According to rev-vdW-DF2, the band of the bend of CH bonded to two C and Co (the 5th highest in wavenumber of 6 such; 2 modes per cell) at the reacting site after the step CoCp(CO)2 → Co(C5H5)(CO)* + CO* on bare Mo(110) (1.1 nm² cell) (remark: not checked against measurements; the product may have lower forms) has an infrared intensity per cell for polarization perpendicular to the surface of 0.9 km/mol.

According to r2SCAN meta-GGA, a Si vacancy near the interface of SiO2 on the (1-100) face of 4H-SiC (0.2 Å into 4H-SiC from interface 2, site bonded to 3 C + 1 O) (remark: one site in one model; a broken-symmetry spin state; the same calculation in HSE06 missed its lab check) has a spacing of the (q/q−1) and (q+1/q) charge transition levels, U_eff = ε(q/q−1) − ε(q+1/q), at q = -2 of 0.97 eV.

According to ωB97M-V/C-PCM//B3LYP-D4, HO2⁻ cleavage of the Si-O bond in Si(CH3)2(OH)-OSi(OH)3, a cluster model of low-k organosilicate glass, in aqueous solution with the O-O bond of HO2⁻ retained (3 extra explicit H2O, [etchant] = 1 M, associative pathway) (remark: this method missed its lab check; the change with temperature is unreliable) has a log10 of the pseudo-first-order Eyring rate constant per bond in s⁻¹ at 80 °C and 1 mol/L etchant of 2.9.

According to DFT (PBEsol), 3-atom Pd cluster on clean Si(100), p(2×2) asymmetric-dimer reconstruction (most stable cluster geometry obtained, surface reaction not included) (remark: the same calculation in r2SCAN+rVV10 missed its lab check; rests on an intact structure that is metastable against reacting with the surface; the flat form isn't level) has an E/atom above the bulk metal of -0.08 eV and an average binding energy per atom of the supported cluster, free-atom reference (positive = bound) of 4.52 eV.

At the r²SCAN ΔSCF on r²SCAN+rVV10 geometries level, a Hf atom (bonded to 3 N and 5 C, and to O of the surface) of intact adsorbed HfCp(NMe2)3 on a-SiO2 (4.1 F/nm²) (surface concentration Γ = 0.69 nm⁻²) (remark: not checked against measurements; one small patch, and a learned potential made the glass; the surface is metastable, as it has a lower form; less sure for a transition metal in a compound) shows a hafnium 4f7/2 binding energy minus that of hafnium bonded to 3 nitrogen and 5 carbon atoms in gaseous HfCp(NMe2)3 of 1.20 eV, an initial-state part of the Hf 4f7/2 shift (relative to Hf bonded to 3 N and 5 C in gaseous HfCp(NMe2)3) of 1.76 eV and a final-state (screening) part of the Hf 4f7/2 shift (relative to Hf bonded to 3 N and 5 C in gaseous HfCp(NMe2)3) of -0.56 eV.

According to ωB97X-D3(BJ), the activated complex through which BH2CH3 and SiH4 exchange ligands in the gas phase to form BH3 and SiH3CH3 (singlet pathway) has an imaginary frequency magnitude of 221 cm^-1, a d(B–Si) of the additional bond between the reactants of 2.27 angstrom, a MBO(B–Si) for the additional bond between reactants 1 and 2 of 0.33 and a net Hirshfeld charge on the first reactant moiety of -0.07 e.

According to r²SCAN+rVV10//rev-vdW-DF2, bond cleavage in H2O* yielding OH* and H* on the (10-15) facet of Ru after preadsorption of 1.8 C5H4Et per nm² (1.69 nm² of surface per periodic cell) (remark: the same calculation in rev-vdW-DF2 missed its lab check on clean surfaces' barriers) has an ETS − EIS, with the adsorbed reactant as initial state of 0.65 eV and a reverse Ea relative to isolated adsorbed products of 1.67 eV.

At the HSE06 hybrid DFT level, substitutional calcium on the aluminum site next to substitutional silicon on the aluminum site in aluminium nitride (charge +1, spin 1/2, about C1 symmetry, nucleus: N with 3 Al at 1.90 to 1.94 Å and 1 Ca at 2.22 Å, with the most spin) shows an isotropic hyperfine parameter A_iso of ¹⁴N of 23.8 MHz, an axial part b of the ¹⁴N hyperfine interaction (A∥ = a_iso + 2b) of 35.8 MHz, a ¹⁴N NQCC of 5.12 MHz, a nuclear quadrupole coupling asymmetry η of 0.01, a Voronoi spin population of the atom of 0.753 electrons and a net s-electron spin within the atom's projector augmented-wave sphere of 0.018 electrons.

According to r2SCAN meta-GGA, N on O's site next to interstitial H in θ-Al2O3 (C2/m) (charge 0, at a 3-fold site of O, Cs symmetry, atom: the defect's N, with 1 H and 3 Al as neighbours) has an Einstein frequency along the stiffest axis (all other atoms fixed) of 994 cm^-1, an Einstein wavenumber along the intermediate principal axis (all other atoms fixed) of 784 cm^-1 and an Einstein wavenumber along the softest principal axis (all other atoms fixed) of 594 cm^-1.

At the HSE06 on r²SCAN geometries level, Zn_Ge at the perfect screw dislocation in cubic germanium (No. 227) (Burgers vector 1/2⟨110⟩, line along ⟨110⟩, core structure: glide set, reconstructed with a double period, one defect per 16.1 Å of line) (remark: the same calculation in r2SCAN missed its lab check in Si; an electronic state is unsure) shows a binding energy to the dislocation (positive = attractive) at a Fermi level 0.17 eV above the VBM of 0.58 eV and a binding energy to the dislocation (positive = attractive) at a Fermi level 0.42 eV above the VBM of 0.40 eV.

According to PBEsol on r²SCAN geometries, Hf_i in amorphous Cu50Zr50 (largest interstitial voids as initial sites, relaxed, arithmetic mean over sites) (remark: not checked against measurements; a learned potential made the glass) has a solution energy referenced to bulk Hf of 0.77 eV.

At the r²SCAN-D4//ωB97X-D3(BJ) level, the gas-phase ligand exchange InH2(CH3) + SiH4 → InH3 + SiH3CH3 (remark: not checked against measurements) shows a H(TS) − H(separated reactants) at 298 K on the singlet (S = 0) surface of 111.5 kJ mol⁻¹.

At the r2SCAN meta-GGA level, the V_Zr–F complex in hexagonal zirconium boride (No. 191) (F coordinated by 1 B) shows a minimum F-B distance of 1.60 angstrom and a F–vacancy distance (vacancy on the nearest ideal Zr site) of 1.24 angstrom.

At the HSE06-D3(BJ)//r²SCAN+rVV10 level, the etch step *GaCl2 + HCl(g) → *GaCl2-Cl + H (on 1 As), where Cl is shared with Ga (HCl splitting its H-Cl bond; once the site has reacted with 2 HCl) on bare (110)-oriented GaAs substrate (computational cell spanning 1.35 nm² in the surface plane) (remark: not checked against measurements; the molecule first splits at other atoms) shows an activation energy, Ea, relative to an intermediate of 1.12 eV, a transition-state energy relative to the separated reactants of -0.08 eV and a reverse activation barrier measured from an intermediate state of 1.55 eV.

At the DFT (PBEsol) level, Mo diffusion along the Σ3 (111)[1-10] symmetric tilt grain boundary in fcc Rh (remark: the same calculation in r2SCAN missed its lab check) shows an energy of the segregated solute minus that at its most stable site in bulk Rh of -0.06 eV.

At the RPBE level, diffusion of the pair of substitutional Ti and a vacancy on Al sites along the (112)[1-10] symmetric tilt grain boundary in θ-CuAl2 (remark: not checked against measurements; the defect's lowest form includes an antisite, and might come apart) shows a defect segregation energy with respect to bulk CuAl2 (negative = bound) of -0.52 eV.

According to DFT (PBEsol), Mn substituting for Ti at the coincidence interface of C54 TiSi2(001) with Si-terminated 3C-SiC(111) (one solute atom per 0.59 nm², matched at 3:7 surface cells, rotated by 10.7°, SiC strained by 1.6% and 1%, with a the shortest axis and c the longest) (remark: the same calculation in r2SCAN missed its lab check; an idealized interface, with no sites tried inside the SiC) has a Rice-Wang strengthening energy per solute atom (positive = strengthening, negative = embrittling), solute remaining on the TiSi2 surface of 0.45 eV.

At the binary-encounter-Bethe (BEB) theory on G0W0 levels//ωB97X-D3(BJ) level, gaseous InFI2 (name: fluorodiiodoindium) (remark: not checked against measurements) shows a total electron impact ionisation cross-section at 100 eV of 14.3 Å², a total electron impact ionisation cross-section at 200 eV of 11.2 Å², a total electron impact ionisation cross-section at 500 eV of 6.66 Å² and a total electron impact ionisation cross-section at 1000 eV of 4.07 Å².

At the level of a mean-field microkinetic model on rev-vdW-DF2 (worse than guessing on published processes), thermal ALD of CuAl on Al/Cu-terminated η2-CuAl(001) (axes b < c < a) from [Cu(Me-amd)]2, then AlH(CH3)2 (doses: 10 Pa for 2 s then 100 Pa for 10 s, with 5 s purges, Me-amd: N,N'-dimethylacetamidinate) (remark: this model missed its lab check; growth from the precursor alone may be false; the precursor already loosens a ligand as it lands; the model has no sink for the precursor's carbon, so any that stays limits growth; unlimited, CVD-like growth from an endless supply of gas, off the film's composition, with solid C favoured; the amount may depend on the film's assumed reach; the co-reactant alone keeps depositing its own metal) shows a net GPC (Al, 400 °C) of 4.4e+06 atoms/nm² and a net GPC (Cu, 400 °C) of 540 atoms/nm².

According to transition-state theory on r²SCAN+rVV10, the reaction Si-O + CH3OH → Si-OCH3 + H-O of one molecule with one Si-O bond in amorphous organosilicate dielectric (SiCOH) with a CH2 bridge fraction of 0.25 (model composition Si32C16O48H32) (one 1.64 Å bond chosen for a low-energy final state, first coordination shell 3 O + 1 C around the attacked Si and 2 Si around the leaving O, whose bond angle is 135°) (remark: not checked against measurements; the glass is a bond-switching model; no tunnelling or back reaction) has a pre-exponential factor including the ZPE term at 900 °C (log10 of the value in s⁻¹) of 12.7.

According to HSE06 hybrid DFT, interstitial hydrogen near the interface between amorphous Al2O3 and the underlying amorphous SiO2 (host a-SiO2, depth from interface 1: 3.6 Å, bonded neighbors: 1 O at q = +1, 1 Si at q = -1) (remark: one site in one model; its depth differs with its charge; this method missed its lab check) has a trap energy ET − EV for the +1/-1 transition, with respect to the a-Al2O3 valence band of 3.87 eV, an Ec − E(+1/-1), amorphous Al2O3 of 1.57 eV, a trap energy ET − EV for the +1/-1 transition, with respect to the a-SiO2 valence band of 4.38 eV and an Ec − E(+1/-1), amorphous SiO2 of 3.09 eV.

According to HSE06 hybrid DFT, Al on B's site in h-BN (P63/mmc) (at the measured lattice, charge -1, spin 1/2, about Cs symmetry) (remark: this charge is never the stable one) has an integrated spin density summed over all Al sites of 0.24 electrons, an integrated spin density summed over all B sites of 0.48 electrons and an integrated spin density summed over all N sites of 0.28 electrons.

According to LAK on r²SCAN geometries, an O atom (bonded to 2 In and 1 Ga at 1.95 to 2.08 Å) in amorphous oxide of In and Ga in the atomic ratio 3:1 (defect-free, melt-quenched sample 5) (remark: such values missed their lab check; a learned potential made the glass) has a ¹⁷O C_Q of 5.21 MHz.

According to r²SCAN+rVV10, a 6-atom Pt cluster on bare NiAl(110) (lowest form found, unreacted with the surface) (remark: this method missed its lab check; a larger cell may hold a lower, longer shape) has an energy per atom to break the cluster up completely into isolated adatoms on the surface of 0.24 eV, an E/atom above the bulk metal of 0.17 eV, an average binding energy per atom of the supported cluster, free-atom reference (positive = bound) of 5.94 eV, an energy to split into supported clusters of 4 and 2 atoms of 0.56 eV and an energy to split into supported clusters of 3 and 3 atoms of 0.44 eV.

According to r2SCAN meta-GGA, Ge-substituted Zn0.67Mg0.33O in the zinc blende structure, 4.17% of cation sites, charge-balanced by empty cation sites (4.17% of cation sites) (relaxed lattice parameters and positions (zero stress), one Zn28Mg16Ge2O48 SQS, no configurational averaging) (remark: not checked against measurements) has an energy difference from the wurtzite phase, E − E_wurtzite of 43.3 meV per formula unit.

According to HSE06 ΔSCF on r²SCAN+rVV10 geometries, an O atom (in C5O5W; bonded to C, and to Hf of the surface; one of 2 alike) of the adsorbed product of the step W(CO)6 → W(CO)5* + CO on HfO2(-111) (monoclinic, hydroxylated, 2.3 terminal OH nm⁻² + 2.3 bridging OH nm⁻²) (surface concentration Γ = 0.76 nm⁻²) (remark: its lab check passed, but had no case like this; the product may have lower forms) has a BE(O 1s) relative to E_vac of the surface prior to adsorption (single-line experimental calibration) of 538.29 eV and a ΔEB(O 1s) relative to the substrate line of 3.09 eV.

At the HSE06 hybrid DFT level, substitutional chromium on the tin site in rutile tin(IV) oxide (No. 136) (charge +1, spin 1/2, about D2h symmetry, nucleus: Sn with 6 O at 2.04 to 2.12 Å, 3.17 Å from the atom with the most spin, mean of 2 alike) (remark: the ground state is unsure; the isotropic part lacks core polarization) shows a Fermi contact term of the ¹¹⁹Sn hyperfine interaction of -371 MHz and an anisotropic ¹¹⁹Sn hyperfine coupling constant b (A∥ = a + 2b) of -11.1 MHz.

According to RPBE on r²SCAN geometries, substitutional hafnium on the silicon site in tetragonal tungsten silicide (No. 139) (remark: not checked against measurements; may not be converged with the cell's size) has a heat of solution of hafnium (references: bulk Hf and bulk Si) of 1.93 eV.

At the PBEsol on HSE06 geometries level, an O vacancy with added N (charge 0; spin moment 1 μB; 1.8 Å into the amorphous SiO2 from the interface; nearest its centre are N at 0.0 Å, Si at 1.7 Å and In at 2.1 Å) in a stack of a-SiO2/a-InGaZnO4 stack (model 2) (remark: atoms' shifts narrowly missed their lab check; one small model of the interface) shows a defect-induced chemical shift of the oxygen 1s binding energy (initial state, one atom, 3rd highest value among 3 environments at 3.0 Å from the defect centre) of -0.11 eV, a defect-induced O 1s XPS binding energy shift in the initial-state approximation for an atom located 3.0 Å from the center of the defect, ranked 2nd of the 3 types there in descending order of value of -0.04 eV, an initial-state ΔBE(O 1s) due to the defect (single atom, highest ΔBE of 3 site types 3.0 Å from defect center) of 0.07 eV, an initial-state Si 2p XPS shift produced by the defect at a single atomic site 3.1 Å from its center of -0.01 eV, an initial-state O 1s XPS shift produced by the defect at a single atomic site 3.2 Å from its center of -0.13 eV and an initial-state O 1s XPS shift produced by the defect at a single atomic site 3.3 Å from its center of -0.03 eV.

According to rev-vdW-DF2, the reaction MoF5* + H* → MoF4* + HF* on Mo/Si-terminated tetragonal MoSi2(110) has a stretched Mo-F bond length in the TS geometry (bond breaking) of 2.17 angstrom, a F-H bond length in the transition state (forming bond) of 1.24 angstrom, a magnitude of the imaginary vibrational wavenumber at the saddle point, slab kept rigid of 1017 cm^-1, a q_Bader(ads) at the TS of -1.32 e and a ZPE(TS) − ZPE(reactant state) of -0.04 eV.

According to r²SCAN+rVV10, vacancy-compensated, anion-doped Pca2₁ HfO2 with N on 3.12% of anion sites and 1.56% of O sites empty ((111) film at 0% biaxial strain, Hf32O61N2 cell, lowest unconstrained path found for polarization reversal in 32 formula units) (remark: not checked against measurements) has a transition-state energy for polarization switching, relative to the initial polar state of 54.2 meV per formula unit.

At the HSE06 hybrid DFT level, Hf0.75Zr0.25O2 (polar orthorhombic Pca2₁) doped with Sc on 12.5% of the cation sublattice and charge-balanced by vacancies on 3.12% of O sites (no applied stress, random alloy modelled by one Hf21Zr7Sc4O62 SQS, single-domain, axis convention: 1 the longest axis, 3 parallel to P on the fluorite-referenced branch) (remark: not checked against measurements) shows an elastic stiffness coefficient c44 (Voigt notation) of 75 GPa, an elastic stiffness coefficient c55 (Voigt notation) of 56 GPa and an elastic stiffness coefficient c66 (Voigt notation) of 93 GPa.